DD-r2SCANH with spin-orbit coupling predicts that Sr2(SO4)2·H2O [P3_121, No. 152] has a theoretical E_g of 10.2 eV.
DFT-r2SCAN predicts that YCo4B [P6/mmm] (no spin) has a formation energy per atom of -0.1 eV/atom.